According to PBEsol, the (10-10) surface of WTiN2 (P-3m1) (7.3 Å film) has an electron work function of 4.39 eV.
At the PBE level, a (11-20)-oriented surface of rhombohedral AgSbTe2 (R-3m) (6.4 Å thick) (remark: doubtful: it includes the strain energy of another functional's geometry) shows a γ_surf of 0.35 J m⁻².
According to MACE-MPA-0 (machine-learned potential), orthorhombic TaW2Mo3 (Cmm2) (remark: without LO-TO splitting) has an ω_max(Γ) of 232 cm⁻¹.
According to PBE, a (311)-oriented surface of cubic W (Im-3m) (6.7 Å thick) has an electron work function of 4.18 eV. In the lab, the (311) surface of W (Im-3m) shows a work function of 4.55 eV ((311) face, 300 K, thermionic electron beam method).
At the r2SCAN level, a (110)-oriented surface of cubic IrCoAl2 (Fm-3m) (4.1 Å thick) shows a N(E) within ~0.2 eV of EF of 0.926 states/eV per atom.
According to PBE, a (100)-oriented surface of orthorhombic CaZn2Si2 (Imm2) (6.1 Å thick) has a γ_surf of 0.82 J m⁻².
At the PBE level, the point defect Nb_Ti (site 3 of 3) in monoclinic ordered BeHf0.25Ti0.75Si (P2/m) (site fraction 1/6) (remark: doubtful: it includes the strain energy of another functional's geometry) shows a ΔE_sub of 0.32 eV.
At the optB88-vdW level, a (010)-oriented surface of monoclinic ordered Sc0.75Al0.25N (C2/m) (7.7 Å thick) shows a theoretical bandgap of 0.62 eV.
According to vdW-DF2, Cu2SO4 (Fddd) has a CBM effective mass of 0.67 m₀.
At the PBE level, B substituting for C in YTaC2 (R-3m) (1 in 14) shows a ΔE_sub of 0.99 eV.
According to PBEsol, GaBNAs (Pmn21) has an E_form of -0.30 eV per atom.
At the HSE06 level, iron pyrite (FeS2) shows a theoretical minimum vertical band gap of 1.734 eV.
At the PBEsol level, a (11-20)-oriented surface of CuPt-ordered In0.5Ga0.5Sb (R3m) (6.7 Å thick) shows an ionization potential (IP) of 4.62 eV.
According to PET-MAD-S 1.6 (machine-learned potential), a (001)-oriented surface of orthorhombic Hf2ZrC3 (Immm) (9.9 Å thick) has a γ_surf of 3.77 J m⁻².
At the r2SCAN+D3(BJ) level, the point defect Sn_In in trigonal ordered In0.25Ga0.75Se (P3m1) (site fraction 1/4) (remark: doubtful) shows a theoretical max. energy gap near EF of 0.614 eV.
According to PBE, a neutral S vacancy (next to 5 Ga and 1 Sb) in Ga3SbS4 (I4/mmm) (32-atom cell) has a N(E) within ~0.4 eV of EF of 0.253 states/eV per atom.
At the PBEsol level, a (100)-oriented surface of tetragonal BaSrRuO4 (I4mm) (5.8 Å thick) shows an electron work function of 3.19 eV.
At the PBEsol level, the (001) surface of ZrGeO4 (I41/a) (13.2 Å film) shows an ionization potential (IP) of 7.56 eV.
At the LDA level, orthorhombic BaSc2ZrO6 (Pmc2_1) (remark: doubtful) shows a hole effective mass (harmonic mean over directions) of 1.574 m₀.
According to PBE0@PBE, a sheet of Sn2SeSO8 has a theoretical bandgap of 5.79 eV.
At the PBE level, a (111)-oriented surface of fcc Au (11.7 Å thick) (remark: doubtful: it includes the strain energy of another functional's geometry) shows a γ_surf of 0.59 J m⁻². When Au (Fm-3m) is measured, the mean surface energy is 1.4 J/m² (solid-vapor).
According to PBEsol, a (010)-oriented surface of orthorhombic Li2CuO2 (Immm) (3.7 Å thick) has a γ_surf of 0.67 J m⁻².
At the PET-OMAD-S (machine-learned potential) level, a (11-20)-oriented surface of trigonal TaMoN2 (P3m1) (4.6 Å thick) shows a γ_surf of 1.38 J m⁻².
At the PET-OMat-S (machine-learned potential) level, trigonal NiCuAl (P3m1) shows a cell volume per atom of 12.4 Å^3/atom.
At the PBE level, a (110)-oriented surface of tetragonal AuIn (P4/mmm) (10.7 Å thick) shows an electron work function of 4.39 eV.
According to PET-OMAD-S (machine-learned potential), the point defect La_Y (10-fold site) in hexagonal Y4As2S3 (P-6m2) (site fraction 1/12) has a ΔE_sub of -0.03 eV.
At the LDA level, orthorhombic Rh2CoNiTi3Al (Amm2) (remark: doubtful) shows a magnetic moment of 0.04 μ_B/atom.
According to PET-OMAD-S+D3(BJ) (machine-learned potential), monoclinic ordered In0.5Ga0.5S0.5Se0.5 (Cm) (remark: without LO-TO splitting) has an ω_max(Γ) of 335 cm⁻¹.
According to LDA, rhombohedral ScInO3 (R3c) has a cell volume per atom of 11.9 Å^3/atom.
At the PBEsol level, the point defect O_i^× in 3R-CuInO2 (28-atom host supercell) shows a theoretical max. energy gap near EF of 0.206 eV and a theoretical HOMO-LUMO gap of 0.206 eV.
At the PBEsol+SOC level, a (111) film of Rb2S (about 9 Å thick) shows an ionization potential (IP) of 2.93 eV.
According to PET-OMat-S (machine-learned potential), orthorhombic HfPtS2Se2 (Imm2) has a cell volume per atom of 22.9 Å^3/atom.